Task: estimate the HSE06 result for triclinic Nb₈Fe₃MnO₂₄ (P1, #1).
Answer: largest sphere-integrated Mn moment magnitude 4.21 Bohr magnetons and largest sphere-integrated Fe moment magnitude 3.47 Bohr magnetons

Task: estimate the r2SCAN result for tetragonal ZrScLa₂O (P4/mmm, #123).
Answer: d_NN(Sc–O) 2.10 Å, d_NN(La–O) 2.67 Å and d_NN(La–Zr) 3.39 Å

Task: estimate the r2SCAN result for monoclinic Al₅Ag₄ (Cm, #8).
Answer: average atomic basin volume of silver from Bader analysis 19.9 Å³ and average atomic basin volume of aluminum from Bader analysis 13.6 Å³

Task: estimate the r2SCAN result for orthorhombic K₂SiP₂ (Ibam, #72).
Answer: r2SCAN-calculated gap in the absence of spin-orbit effects 1.53 eV

Task: estimate the r²SCAN+rVV10 result for monoclinic Ta₂Cu₃Tl₃S₈ (C2, #5).
Answer: valence-band separation E_v1 − E_v2 0.07 eV

Q: What does r2SCAN give for RbLi2Mg2F7 (I4/mmm)?
A: The valence-band separation E_v1 − E_v2 is 0.00 eV.

Task: estimate the r²SCAN+rVV10 result for monoclinic C₁₀H₂F₆ (P2₁/c, #14).
Answer: mean net atomic charge of C from Bader analysis 0.37 e, mean net atomic charge of H from Bader analysis 0.15 e and mean net atomic charge of F from Bader analysis -0.67 e

Task: estimate the r2SCAN result for hexagonal Nb₃RhSe₆ (P6₃22, #182).
Answer: DOS(E_F) 0.45 per eV per atom

Q: What does r2SCAN give for orthorhombic Au₂Ag₅Cu (Pbam, #55)?
A: The mean atomic volume is 16.6 Å^3/atom.

Q: What does r2SCAN give for monoclinic GaZnCa (C2/m, #12)?
A: The absorptive part of the interband relative permittivity at 0.5 eV is 29, the absorptive part of the interband relative permittivity at 0.75 eV is 27, the absorptive part of the interband relative permittivity at 1 eV is 32, the absorptive part of the interband relative permittivity at 1.25 eV is 22, the absorptive part of the interband relative permittivity at 1.5 eV is 19 and the absorptive part of the interband relative permittivity at 2 eV is 25.

Q: What does r2SCAN give for tetragonal Cu₂YSr (P4/mmm, #123)?
A: The position of the reflectivity dip is 480 nm and the dip reflectance is 35 %.

Task: estimate the r2SCAN result for tetragonal PuNa₂F₈ (I4/mmm, #139).
Answer: formation enthalpy -2.98 eV atom⁻¹

Task: estimate the r2SCAN result for cubic Cr₄HgCuS₈ (F4̄3m, #216).
Answer: DOS(E_F) 0.38 per eV per atom

Task: estimate the r2SCAN result for Li3Ba2TaN4 (C2/c).
Answer: Ba 5p PDOS per atom integrated over occupied states 5.9, normalized first moment of the occupied Ba 5p projected density of states about the VBM -12.07 eV, Ta 5d PDOS per atom integrated over occupied states 3.2, normalized first moment of the occupied Ta 5d projected density of states about the VBM -2.34 eV, N 2p PDOS per atom integrated over occupied states 4.5 and normalized first moment of the occupied N 2p projected density of states about the VBM -1.42 eV

Q: What does r²SCAN+U give for monoclinic KMnGa₂(PO₄)₃·2H₂O (C2/c, #15)?
A: The electron effective mass m* is 0.48 m_e.

Q: What does r2SCAN give for CaAu2Ge (Cmcm)?
A: The mean net atomic charge of Ca from Bader analysis is 1.44 e, the mean net atomic charge of Au from Bader analysis is -0.74 e and the mean net atomic charge of Ge from Bader analysis is 0.05 e.